Simulation summary

Crystal; System; Method; Remark; Built-in voltage (top electron barrier minus bottom, at zero displacement field) [V]
a shorted capacitor of polar (Pca21) Hf0.5Zr0.5O2 (111) between Pt(111) electrodes; 6 cation planes thick, ordered alloy, fcc Pt strained to fit the film, abrupt single-domain model, polarization counted from cubic fluorite, with Nb in place of all the outermost cations and 1/2 O added for each outermost cation at its top interface; PBEsol on r2SCAN+rVV10 geometries; "not checked against measurements; an electrode reconstructed; rough, as the potential in the film isn't linear; such voltages were far off in lab checks, mostly with the wrong sign"; -0.44
shorted FeCAP made of (001)-oriented Pca21 Hf0.5Zr0.5O2 and Mo(110) electrodes; 8 cation planes thick, ordered alloy, bcc Mo strained to fit the film, single domain, polarization counted from cubic fluorite, with Sn in place of all the outermost cations at its top interface; RPBE on r2SCAN+rVV10 geometries; "not checked against measurements; an interface reacted; such voltages were far off in lab checks, mostly with the wrong sign"; 0.55
orthorhombic (Pca2_1) Hf0.5Zr0.5O2(001) ferroelectric capacitor with Ti-terminated TiN(111) electrodes at zero bias; 8 cation planes thick, ordered alloy, rock-salt TiN strained to fit the film, abrupt single-domain model, polarization counted from cubic fluorite, with Sc in place of all the outermost cations and 1/2 O removed for each outermost cation at its top interface; LDA on r2SCAN+rVV10 geometries; "not checked against measurements; a band edge may be pinned at the Fermi level; electrons in the film probably pin an interface's barrier; such voltages were far off in lab checks, mostly with the wrong sign"; 0.69
Pca2_1 Hf0.5Zr0.5O2(111) ferroelectric capacitor with Rh(111) electrodes under short-circuit boundary conditions; 6 cation planes thick, ordered alloy, fcc Rh strained to fit the film, abrupt single-domain model, polarization counted from cubic fluorite, with 1/2 O added and 1/2 H added for each outermost cation at its top interface; RPBE on r2SCAN+rVV10 geometries; "not checked against measurements; such voltages were far off in lab checks, mostly with the wrong sign"; 0.20
t-PbZr0.5Ti0.5O3(001) (space group P4mm) between TiC(001) electrodes in short circuit; 16 cation planes thick, ending in (Zr,Ti)O2 below and PbO above, ordered alloy, rock-salt TiC strained to fit the film, abrupt single-domain model; r2SCAN+rVV10; "not checked against measurements; the electrode is strained by up to 7.7%; carriers spilled into the film in r2SCAN+rVV10, so barriers and fields reflect a pinned band edge, not the interface; such voltages were far off in lab checks, mostly with the wrong sign"; 0.24
orthorhombic (Pca2_1) Hf0.5Zr0.5O2(001) ferroelectric capacitor with Ta-terminated TaN(111) electrodes at zero bias; 8 cation planes thick, ordered alloy, rock-salt TaN strained to fit the film, abrupt single-domain model, polarization counted from cubic fluorite, with 1/2 O removed and 1/2 N added for each outermost cation at its top interface; r2SCAN+rVV10; "not checked against measurements; an electrode reconstructed; a band edge is near the Fermi level in r2SCAN+rVV10, so carriers may spill into the film; electrons in the film probably pin an interface's barrier; such voltages were far off in lab checks, mostly with the wrong sign"; -0.65